Calculated properties

Task: estimate the TASK on r²SCAN geometries result for In-doped 4H-SiC (P6₃mc, 3.0×10²¹ cm⁻³, 6.25% of C sites substituted) (periodic array of neutral dopants, site beside 4 Si (hexagonal), at the undoped r2SCAN lattice, site symmetry 3m, no spin-orbit coupling) (remark: not checked against measurements; another form is close in energy, and other methods may prefer it).
Answer: theoretical mean energy of the third-lowest majority-spin impurity band in the gap (above the valence band edge) 2.65 eV, theoretical bottom of the third-lowest majority-spin impurity band in the gap (above the valence band edge) 2.13 eV, theoretical top of the third-lowest majority-spin impurity band in the gap (above the valence band edge) 3.46 eV, filling of the third-lowest majority-spin impurity band in the gap 56 %, share on In of the third-lowest majority-spin impurity band in the gap 31 % and share on In's neighbors of the third-lowest majority-spin impurity band in the gap 26 %

Q: What does transition-state theory on r²SCAN+rVV10 give for H2 adsorbed on a full inhibitor layer of trimethoxy(propyl)silane (bound by Si(nPr)(OMe)3 + H* → SiC5H13O2* + CH4O; 2.5 per nm²) on amorphous HfO2 surface bearing 6.7 OH groups per nm² (1.19 nm² cell, gas at 10 Pa) (remark: this method missed its lab check on layers' densities and losses; one patch of a glass that a learned potential made; the reference surface relaxed to a lower form)?
A: The log10 of the equilibrium fractional coverage by the intact molecule, ignoring reactions (250 °C) is -6.8.